## Ba4SnP (P4/mmm)
DFT-r2SCAN results
formation energy: -0.86 eV/atom

## TlI3 (Pnma), (001) surface, 4.8 Å film
optPBE-vdW results
electron affinity: 4.21 eV

## cubic BaSnO3, Ru(Sn), 1/8 substitution
DFT-HSE06 results
calculated gap between filled and empty levels: 1.626 eV
net spin moment of the cell: 2 μB
largest spin moment on one atom: 1.560 μB

## Ba3In2Bi4 intermetallic (C2/m, #12), (010)-oriented surface, 7.4 Å thick
DFT-r2SCAN results
surface energy: 0.50 J/m2